We ran r2SCAN meta-GGA on NaTbS₂ [R3̄m, No. 166] and found that its mean phonon frequency (Na) is 150 cm-1, its mean phonon frequency (Tb) is 109 cm-1 and its mean phonon frequency (S) is 225 cm-1. When ordered Ga₁.₅Al₀.₅O₃ [P1̄, No. 2] is calculated with r2SCAN meta-GGA, the mean phonon frequency (Ga) is 252 cm-1, the mean phonon frequency (Al) is 405 cm-1 and the mean phonon frequency (O) is 505 cm-1. When Ba₃Ir₂H₁₂ [P3̄m1, No. 164] is calculated with r2SCAN meta-GGA, the mean phonon frequency (Ba) is 85 cm-1, the mean phonon frequency (Ir) is 108 cm-1 and the mean phonon frequency (H) is 1111 cm-1. We ran r2SCAN+U on Bi₂NiGeO₆ [R3, No. 146] and found that its mean phonon frequency (Bi) is 100 cm-1, its mean phonon frequency (Ni) is 219 cm-1, its mean phonon frequency (Ge) is 269 cm-1 and its mean phonon frequency (O) is 407 cm-1.